Computed values

We ran r2SCAN+D3(BJ) on Zr2SeTe3 (Pm) and found that its lattice constant a is 6.657 Å, its lattice constant b is 3.930 Å, its lattice constant c is 6.814 Å, its density is 6.000 g/cm³, its mean distance to the nearest neighbour is 2.793 Å and its mean distance from Te to its 3 nearest neighbours is 2.903 Å.
When a hafnium-for-titanium substitution (HfTi) in Ti2Mo (I4/mmm, #139) (1 in 18) is calculated with r²SCAN, the lattice constant a is 3.222 Å, the lattice constant c is 9.613 Å, the mean distance from the doped site to its 14 nearest neighbours is 3.017 Å and the change in volume per atom is 1.242 %.
We ran GGA-PBEsol on ordered In0.5Al0.5S (C2, #5) and found that its lattice constant a is 10.78 Å, its lattice constant b is 5.810 Å, its lattice constant c is 7.036 Å, its density is 3.347 g/cm³, its mean distance to the nearest neighbour is 2.425 Å and its β of the conventional cell is 111.9 °.
When a gold-for-silver substitution (AuAg) in Ag4Al (C2/m, #12) (1 in 24) is calculated with GGA-PBEsol, the lattice constant a is 9.012 Å, the lattice constant b is 4.043 Å, the lattice constant c is 6.326 Å, the mean distance from the doped site to its 12 nearest neighbours is 2.848 Å and the change in volume per atom is 0.033 %.
We ran r²SCAN on InSn5 (Cmmm, #65) and found that its lattice constant a is 4.434 Å, its lattice constant b is 14.10 Å, its lattice constant c is 5.213 Å, its density is 7.217 g/cm³, its mean distance to the nearest neighbour is 3.226 Å and its shortest distance between two atoms is 3.223 Å.
When an aluminum-for-germanium substitution (AlGe) in GeSi11 (R3, #146) (1 in 4) is calculated with r²SCAN, the lattice constant a is 6.662 Å, the lattice constant c is 19.10 Å, the mean distance from the doped site to its 4 nearest neighbours is 2.427 Å and the change in volume per atom is 0.285 %.
We ran r²SCAN on a germanium-for-phosphorus substitution (GeP) (site 4 of 8) in ordered In0.125Al0.875P (Cm, #8) (1 in 24) and found that its lattice constant a is 6.759 Å, its lattice constant b is 3.903 Å, its lattice constant c is 25.80 Å, its mean distance from the doped site to its 4 nearest neighbours is 2.464 Å and its change in volume per atom is 0.493 %.
When a silver-for-gallium substitution (AgGa) in Ta2GaC MAX phase (P63/mmc, #194) (1 in 8) is calculated with r²SCAN, the lattice constant a is 3.112 Å, the lattice constant c is 13.64 Å, the mean distance from the doped site to its 12 nearest neighbours is 2.989 Å and the change in volume per atom is 0.927 %.
When a film, in (001) orientation, of Au4Ag3In2 (about 8 Å thick (on the ordered crystal's own axes)) is calculated with GGA-PBEsol, the lattice constant a is 4.099 Å, the lattice constant b is 9.219 Å, the mean distance to the nearest neighbour is 2.789 Å and the height between the outermost atoms is 7.116 Å.
We ran GGA-PBEsol on PuNi2Si2 (I4/mmm, #139) and found that its lattice constant a is 3.874 Å and its lattice constant c is 9.687 Å.
When MnCo3 (P-6m2, #187) is calculated with GGA-PBEsol (remark: doubtful), the lattice constant a is 2.449 Å and the lattice constant c is 7.821 Å.
We ran r²SCAN on a tin-for-vanadium substitution (Sn_V) in CV2 (P-3m1, #164) (5.56% Sn) and found that its lattice constant a is 2.899 Å, its lattice constant c is 4.561 Å, its mean distance from the doped site to its 3 nearest neighbours is 2.287 Å and its change in volume per atom is 2.853 %.
As measured, IrSb (P63/mmc) has a = 3.978, c = 5.521 Å (NiAs type, 298 K). We ran r²SCAN on IrSb (P63/mmc) and found that its lattice constant a is 4.027 Å and its lattice constant c is 5.566 Å.
When a silver-for-rhodium substitution (AgRh) in Hf3FeRh2 (P4/mmm, #123) (1 in 8) is calculated with GGA-PBEsol, the lattice constant a is 3.176 Å, the lattice constant c is 9.765 Å, the mean distance from the doped site to its 8 nearest neighbours is 2.836 Å and the change in volume per atom is 0.856 %.
When LaPd7 (Fm-3m) is calculated with r²SCAN, the lattice constant a is 8.097 Å.
We ran r²SCAN on TiV2Ge2 (P4/mbm, #127) and found that its lattice constant a is 6.619 Å, its lattice constant c is 3.317 Å, its density is 6.741 g/cm³, its mean distance to the nearest neighbour is 2.510 Å and its mean distance from Ti to its 4 nearest neighbours is 2.582 Å.